Compound & Symmetry & Case & Method & Result \\
\hline
TbPbSn2 & P4/mmm & (212) surface & r2SCAN+rVV10 & E$_{surf}$ 0.7 J/m2 \\
MoTc & P-3m1 & (10-13) surface & r2SCAN+rVV10 & E$_{surf}$ 3.4 J/m2 \\
intermetallic MnFeRu$_{2}$Ga$_{2}$ & P-3m1 & - & r2SCAN meta-GGA & rigidity modulus 56 GPa; elastic modulus (E) 152 GPa \\
Sr$_{2}$AuO$_{3}$ (strontium gold oxide) & C2/m & - & r2SCAN with independent particles and HSE06's gap, at 589 nm & optical birefringence at λ = 589 nm (provided ħω is below the direct bandgap) 4.028; refractive index at 589 nm (for photon energies below the direct gap) 3.99 \\